Within GAM, RuSe2 (P4_2/mnm) (remark: without LO-TO splitting) is found to have a top optical phonon of 236 cm⁻¹.